Computed values

| Formula | Symmetry | Method | Remark | Energy of formation [eV/atom] | observed |
|---|---|---|---|---|---|
| Au$_{2}$IrPt | No. 187 | LDA | - | 0.3 | - |
| Ga$_{2}$IrRu | No. 123 | PET-OMat-S (machine-learned potential) | - | -0.4 | - |
| Li$_{4}$NiO$_{8}$Ru$_{3}$ | No. 166 | LDA | doubtful | -1.6 | - |
| Al$_{9}$TaTiW | No. 42 | PBE | - | -0.3 | - |
| potassium acid sulfate (KHSO$_{4}$) | No. 14 | MACE-MPA-0 (machine-learned potential) | - | -1.7 | KHSO4 (α, orthorhombic, Pbca): formation enthalpy = -1161 kJ/mol |
| SnO2 | P6222 | PBEsol | - | -1.3 | SnO2 (tetragonal, P42/mnm): formation enthalpy = -580.7 kJ/mol, or -2.006 eV/atom (298 K) |
| H2Sb2ZrO6 | P-3m1 | PBE | doubtful: it includes the strain energy of another functional's geometry | -1.2 | - |
| PbSSeZn | No. 25 | MACE-MPA-0 (machine-learned potential) | - | -0.5 | - |